First-principles data

We ran r²SCAN+U, by a search for non-collinear orders on monoclinic Fe3O6RbSr (space group P2_1) and found that its net magnetic moment (non-collinear calculation) is 0.00 μB per formula unit.
We ran r²SCAN+rVV10, by a search for non-collinear orders on rhombohedral O3OsTl (space group R-3) and found that its net magnetic moment (non-collinear calculation) is 0.00 μB per formula unit.
When tetragonal CsFeO2 (space group P4_2/ncm) is calculated with r²SCAN+U, by a search for non-collinear orders, the net magnetic moment (non-collinear calculation) is 0.00 μB per formula unit.
When rhombohedral H3O15Ru3S2 (space group R3m) is calculated with r²SCAN+rVV10, by a search for non-collinear orders, the net magnetic moment (non-collinear calculation) is 1.35 μB per formula unit.
When hexagonal FeGa2MnO12Rh4 (space group P-6m2) is calculated with r²SCAN+U, by a search for non-collinear orders, the net magnetic moment (non-collinear calculation) is 0.00 μB per formula unit.
We ran r²SCAN+U, by a search for non-collinear orders on monoclinic F6FeMn (space group C2/c) and found that its net magnetic moment (non-collinear calculation) is 0.00 μB per formula unit.
We ran r²SCAN+U, by a search for non-collinear orders on rhombohedral MoNaO2 (space group R-3m) and found that its net magnetic moment (non-collinear calculation) is 0.00 μB per formula unit.
We ran r²SCAN+U, by a search for non-collinear orders on trigonal O24Ti5V14 (space group P-3m1) and found that its net magnetic moment (non-collinear calculation) is 0.00 μB per formula unit.
When rhombohedral Ir3O12Rb2Ti (space group R-3m) is calculated with r²SCAN, by a search for non-collinear orders, the net magnetic moment (non-collinear calculation) is 0.00 μB per formula unit.
We ran r²SCAN, by a search for non-collinear orders on Mn3C2N (space group P-6m2) and found that its net magnetic moment (non-collinear calculation) is 0.00 μB per formula unit.
We ran r²SCAN+U, by a search for non-collinear orders on orthorhombic Fe3O6Rh (space group Pna2_1) and found that its net magnetic moment (non-collinear calculation) is 1.50 μB per formula unit.
When orthorhombic O6OsTi2 (space group Pmn2_1) is calculated with r²SCAN+U, by a search for non-collinear orders, the net magnetic moment (non-collinear calculation) is 0.00 μB per formula unit.
When triclinic Mn3Na6O10Si2 (space group P1) is calculated with r²SCAN+U, by a search for non-collinear orders, the net magnetic moment (non-collinear calculation) is 0.91 μB per formula unit.
We ran r²SCAN+U, by a search for non-collinear orders on orthorhombic FeO3Rh (space group Pna2_1) and found that its net magnetic moment (non-collinear calculation) is 0.00 μB per formula unit.
When tetragonal AlFe3Li4Mn8O16 (space group P-4m2) is calculated with r²SCAN+U, by a search for non-collinear orders, the net magnetic moment (non-collinear calculation) is 6.93 μB per formula unit.
We ran r²SCAN, by a search for non-collinear orders on tetragonal AlIr2Mn2 (space group I4/mmm) and found that its net magnetic moment (non-collinear calculation) is 0.00 μB per formula unit.
We ran r²SCAN, by a search for non-collinear orders on MnInO3 (space group P63cm) and found that its net magnetic moment (non-collinear calculation) is 0.00 μB per formula unit.
When PaMo3O10 (space group P6mm) is calculated with r²SCAN+U, by a search for non-collinear orders, the net magnetic moment (non-collinear calculation) is 3.00 μB per formula unit.
When rhombohedral IrMoO6 (space group R-3) is calculated with r²SCAN+U, by a search for non-collinear orders, the net magnetic moment (non-collinear calculation) is 0.00 μB per formula unit.
We ran r²SCAN+U, by a search for non-collinear orders on rhombohedral Fe3GaO9Rh2 (space group R-3c) and found that its net magnetic moment (non-collinear calculation) is 0.00 μB per formula unit.
When BaFe4O4(AsO4)2 (space group R3m) is calculated with r²SCAN+U, by a search for non-collinear orders, the net magnetic moment (non-collinear calculation) is 0.00 μB per formula unit.
When trigonal NiO3Zn2 (space group P-3m1) is calculated with r²SCAN+U, by a search for non-collinear orders, the net magnetic moment (non-collinear calculation) is 0.00 μB per formula unit.
When trigonal Li2Mn2Te3 (space group P-3m1) is calculated with r²SCAN+rVV10, by a search for non-collinear orders, the net magnetic moment (non-collinear calculation) is 0.00 μB per formula unit.
When cubic Mn3MoN4 (space group P-43m) is calculated with r²SCAN, by a search for non-collinear orders, the net magnetic moment (non-collinear calculation) is 0.00 μB per formula unit.
We ran r²SCAN, by a search for non-collinear orders on trigonal Fe2Mg5O8 (space group P-3m1) and found that its net magnetic moment (non-collinear calculation) is 0.00 μB per formula unit.
When cubic CdMn3O4 (space group P-43m) is calculated with r²SCAN+U, by a search for non-collinear orders, the net magnetic moment (non-collinear calculation) is 0.00 μB per formula unit.
When monoclinic manganese(II) thiocyanate (space group C2/m) is calculated with r²SCAN+rVV10, by a search for non-collinear orders, the net magnetic moment (non-collinear calculation) is 0.00 μB per formula unit.
When rhombohedral Ba2NiO6Sb (space group R-3m) is calculated with r²SCAN, by a search for non-collinear orders, the net magnetic moment (non-collinear calculation) is 0.00 μB per formula unit.
We ran r²SCAN+U, by a search for non-collinear orders on pyroxmangite (manganese metasilicate) and found that its net magnetic moment (non-collinear calculation) is 0.00 μB per formula unit.
We ran r²SCAN+U, by a search for non-collinear orders on tetragonal Ca2CoCu5O8 (space group P-4m2) and found that its net magnetic moment (non-collinear calculation) is 0.00 μB per formula unit.
We ran r²SCAN, by a search for non-collinear orders on Sr3CaAl2Ru2O12 (space group P42/nnm) and found that its net magnetic moment (non-collinear calculation) is 0.00 μB per formula unit.
We ran r²SCAN+U, by a search for non-collinear orders on monoclinic LaMnO6SbSr (space group Pc) and found that its net magnetic moment (non-collinear calculation) is 0.00 μB per formula unit.